Simulation summary

When As₂Au₂CaSr (P3̄m1) is calculated with r²SCAN, the zz component of the Au electric-field-gradient tensor in its principal axis system is 43.5 ×10²¹ V/m², the (Vxx − Vyy)/Vzz at the Au site is 0.00, the magnitude of e²qQ/h at the Au site is 576 MHz and the maximum gold nuclear quadrupole resonance (NQR) frequency is 288 MHz.